compound  symmetry  case  method  remark  result
O-covered Ir(111) (0.25 ML, fcc sites, 2×2)  -  Cl atom (bonded to Si; one of 2 alike) of intact adsorbed SiH2Cl2, θ = 0.98 nm⁻²  r2SCAN+rVV10  at best metastable, as a reacted form is lower  Cl-Si bond distance 2.02 Å; height relative to the topmost heavy atom of the surface before adsorption 2.3 Å
O(2×2)/Ru(0001) surface with hcp-site O at 1/4 ML coverage  -  N atom (in C4H12N2Si; bonded to 2 C and Si) of reacted SiH2(NMe2)2 (split into C4H12N2Si (on O and Ru) and 2 × H (on Ru)), θ = 0.99 nm⁻²  RPBE ΔSCF on r2SCAN+rVV10 geometries  not checked against measurements; other products may be lower  core-level N 1s binding-energy shift (relative to N bonded to 2 C and Si in gaseous SiH2(NMe2)2, after adding the adsorbate-free surface's work function) -0.82 eV
gas-phase DEA reaction CF3CH2I + e⁻ → CF3CHI⁻ + H  -  parent molecule: 1,1,1-trifluoro-2-iodoethane  PBE0-D3(BJ)//ωB97X-D3(BJ)  not checked against measurements  0 K thermochemical limit for the reaction 2.21 eV
amorphous phase of In-Ga-Zn-O with 2:1:1 cation stoichiometry  -  O atom (neighbours Zn at 1.93 Å (which has 4 O), In at 2.09 Å (4 O), In at 2.29 Å (5 O), Zn at 2.42 Å (5 O); 2.71 Å from the defect) at an O vacancy (charge +2; the missing O was bonded to 2 In and 1 Ga; nearest metals In at 2.2 Å, Ga at 2.7 Å, Zn at 2.7 Å, In at 2.7 Å and Zn at 3.0 Å)  LAK ΔSCF on r2SCAN geometries  not checked against measurements; a learned potential made the glass; without the cell's charged background, about 0.2 eV higher per unit of positive charge  O 1s core-level shift (CLS) from the mean O binding energy in the pristine film 0.32 eV
gaseous RhH(SiH3)Cl3  -  -  ωB97X-D3(BJ)  a ground state's spin is unsure; a species has a lower, rearranged form  μ 6.36 D
gas-phase Co(NO)(OH2)⁺ production via e⁻ + Co(CO)(NO)(OH2) → Co(NO)(OH2)⁺ + CO + 2e⁻  -  -  r2SCAN-D4//ωB97X-D3(BJ)  not checked against measurements; a ground state's spin is unsure  0 K thermochemical limit for the reaction 8.30 eV
4H-SiC  P63mc  P on C's site next to a vacancy of C, in its lowest form at each charge  DD-r2SCAN  its two charges lie on unlike sites or axes; not checked against measurements  transition level ε(2+/+) measured from the VBM 1.20 eV; pressure dependence of the (+2/+1) level above EV, d(ET − EV)/dP -5 meV/GPa; ∂(E_CBM − ε(+2/+1))/∂P 8 meV/GPa
the gas-phase dissociative ionization e⁻ + BHCl2 → BHCl + Cl⁺ + 2 e⁻  -  -  ωB97M-V//ωB97X-D3(BJ)  not checked against measurements  0 K thermochemical limit for the reaction 18.28 eV
anatase TiO2 supercell of 8 formula units with 4 Ti replaced by In and 2 O vacancies  -  energetically most favorable arrangement found, stress-free (C2/m), referred to the ideal anatase cell with a ≤ b  GGA-PBEsol  the same calculation in r2SCAN+rVV10 missed its lab check; the anatase cell is partly reconstructed  soft-mode frequency ωs in the a direction 140 cm-1; soft-mode frequency ωs in the b direction 240 cm-1; soft-mode frequency (E ∥ c) 142 cm-1; relative weight of the soft mode in the phonon part of the permittivity (E ∥ a) 0.16; b-axis soft-mode contribution normalized to the b-axis ionic dielectric constant 0.35; soft-mode fraction of the ionic dielectric constant along c 0.14
vacuum-separated ZrO2 (101) slab containing 12 cation layers and constructed from the monoclinic structure (space group P21/c)  -  clean surface  r2SCAN+rVV10  not checked against measurements  interlayer spacing between cation layers 1 and 2 (numbered from the surface, averaged over both faces) 1.262 Å; interlayer spacing between cation layers 2 and 3 (numbered from the surface, averaged over both faces) 1.962 Å; interlayer spacing between cation layers 3 and 4 (numbered from the surface, averaged over both faces) 1.631 Å; interlayer spacing between cation layers 4 and 5 (numbered from the surface, averaged over both faces) 1.719 Å; interlayer spacing between cation layers 5 and 6 (numbered from the surface, averaged over both faces) 1.685 Å; interlayer spacing between cation layers 6 and 7 (numbered from the surface, averaged over both faces) 1.701 Å
Σ13 (320)[001] symmetric tilt grain boundary in fluorite CoSi2  -  -  r²SCAN  a lower structure may exist; may depend on the cell's size  minimum Co-Co distance 2.53 Å; shortest Co–Si interatomic distance 2.21 Å; minimum Si-Si distance 2.41 Å
Si-Si bond cleavage in Si(SiH3)2(OH)-SiH3 (a cluster model of silicon) by HF in aqueous solution  -  extra explicit waters: 2, etchant: 1 M, mechanism: associative  PBE0-D3(BJ)/SMD//B3LYP-D4  this method missed its lab check  free energy of the pre-reaction complex with respect to the isolated reactants at 25 °C 17.0 kJ mol⁻¹; Gibbs activation energy ΔG‡ of TS1 measured from the separate reactants (2 H transfers with formation of the Si-F bond, 25 °C) 70.5 kJ mol⁻¹; ΔG(INT) vs. separated reactants (adduct, 25 °C) 68.2 kJ mol⁻¹; ΔG(TS2) vs. separated reactants (Si–Si cleavage, 2 H transfers, 25 °C) 109.2 kJ mol⁻¹; free energy of the product complex with respect to the isolated reactants at 25 °C -61.7 kJ mol⁻¹